First-principles data

CuPdScO4 (copper palladium scandium oxide) (Imma) by r²SCAN => shear modulus 50.7 GPa, Young's modulus 138 GPa, Poisson ratio 0.36, density 5.76 g/cm³, hydrostatic bulk modulus 161 GPa, universal anisotropy index 0.29
NbCuZnAl (Pmmm) by r²SCAN => reflectance (450 nm) 42 %, reflectance (550 nm) 41 %, reflectance (633 nm) 39 %, reflectance (650 nm) 39 %
TiNb2Pt (P42/mmc) by r²SCAN => bulk modulus 203 GPa
Mg2Ag8In (Imm2) by r²SCAN => states at the Fermi level per eV per atom of its element (Ag 4d) 0.037, states at the Fermi level per eV per atom of its element (In 5s) 0.089, states at the Fermi level per eV per atom of its element (In 5p) 0.68
NaMgUCl6 (P-31c) by r2SCAN+U shifted to the HSE06 gap => onset of direct absorption at 1 per μm 3.27 eV, calculated onset above band gap 0.00 eV, onset of direct absorption at 10 per μm 3.62 eV, direct absorption at 589 nm 0.00 per μm, efficiency of an ideal solar cell 0.5 μm thick by direct absorption 2.4 %
CsAgMgBr4 (P21/m) by r2SCAN+rVV10 => distance to the next valence band 0.24 eV
Ni2CrO2(BO3) (Pbam) by r2SCAN+U => net moment 0.00 μB per atom
ScMgIn2 intermetallic (P4/mmm) by r²SCAN => mean Bader charge (Sc) 1.33 e, mean Bader charge (Mg) 1.42 e, mean Bader charge (In) -1.37 e